Computed values

## BiRuO3 in R3c, -1.5% uniaxial strain along [0001]
GGA-PBE results
cell length a: 5.815 angstrom
unit cell dimension c: 12.55 angstrom
mass density: 9.708 g/cm³
average nearest-neighbour interatomic distance: 2.127 angstrom
min. O–1NN distance: 2.063 angstrom
longest O bond length in the first coordination shell: 2.079 angstrom

## NbW2Mo3 in C2/m, +0.8% equibiaxial strain in (010)
r²SCAN results
cell length a: 9.599 angstrom
cell parameter along the b axis: 4.477 angstrom
unit cell dimension c: 5.545 angstrom
mass density: 12.76 g/cm³
average nearest-neighbour interatomic distance: 2.747 angstrom
min. W–1NN distance: 2.734 angstrom